Computed values

When α-LiNOSi is calculated with DFT (PBE) (remark: doubtful: it includes the strain energy of another functional's geometry), the E_f is -1.8 eV atom⁻¹.

We ran MACE-MPA-0 (machine-learned potential) on C4NbTa3 [P4/mmm] and found that its E_f is -0.6 eV atom⁻¹.

When C3Ge2Si3Sn2 [P3m1] is calculated with r2SCAN+rVV10 (remark: doubtful: it includes the strain energy of another functional's geometry), the E_f is 0.4 eV atom⁻¹.

We ran DFT (PBEsol) on Co4KNaSe4 [C2/m] (remark: doubtful: it includes the strain energy of another functional's geometry) and found that its E_f is -0.4 eV atom⁻¹.